First-principles data

PBE0@PBE gives the (11-20) rhombohedral NaNbO3 surface (space group R3c, #161) (5.4 Å film) a calculated band gap of 6.0 eV. In the lab, bulk NaNbO3 (perovskite, Pbcm) shows a band gap of 3.3 eV.
DFT-PBE gives VW2Si3Ge3 (space group Cm) a calculated band gap of 0.0 eV.